Computed values

Formula	Symmetry	System	Functional	Formation energy [eV/atom]	measured
Ag16Al8B8OS31	P1	-	B3LYP	-0.70	-
Cu2BeSiTe4	I-42m	-	r2SCAN+rVV10	-0.17	-
Co2N	Pnnm	-	DFT-r2SCAN	0.19	-
Y4GaN3	P63/mmc	-	DFT-r2SCAN	-1.58	-
Hf4AlC2N	P63mc	-	DFT-r2SCAN	-1.14	-
YNi2Al3	P6/mmm	-	DFT-r2SCAN	-0.66	-
Ca3CoScO6	R-3c	-	DFT-r2SCAN	-2.98	-
Ti4Nb3Mo2	P-1	-	DFT-PBEsol	-0.04	-
La2B4O9	P-1	-	DFT-r2SCAN	-3.09	-
Co3CuGa4	Pmmm	-	DFT-r2SCAN	-0.14	-
ErZnAsO	P4/nmm	-	r2SCAN+rVV10	-2.10	-
PbBi8Ge7Se20	P3m1	-	r2SCAN+rVV10	-0.34	-
SnS2	Fd-3m	-	r2SCAN+rVV10	-0.52	SnS2 (berndtite, P-3m1): formation enthalpy = -36.7 kcal/mol
IrAsTe	P213	-	r2SCAN+rVV10	-0.52	-
Ho2PdO4	Cmce	-	DFT-r2SCAN	-2.98	-
Lu2Cu2Sn	P4/mbm	-	DFT-r2SCAN	-0.48	-
Sc2RhIn	P4/mmm	-	DFT-r2SCAN	-0.79	-
Cd3SeS2	Fdd2	-	DFT-r2SCAN	-0.79	-
K2Gd2Sb2Se9	C2/m	-	r2SCAN+rVV10	-1.20	-
Sc5Ge2Sb2	Cmce	-	DFT-r2SCAN	-1.03	-
La16MnPd31B32C16	I-42m	-	DFT-r2SCAN	-0.57	-
ScMoO4	Pbcn	-	DFT-r2SCAN	-2.82	-
Tm2S3	Pnma	-	HSE06+D3	-2.44	-
ThZrRe4	P-3m1	no spin	DFT-r2SCAN	-0.23	-